## rhombohedral sodium bismuth sulfide (NaBiS2) (R-3m, No. 166), (0001) biaxial strain, ε = -1%
DFT (PBE) results
volume: 24.1 Å³/atom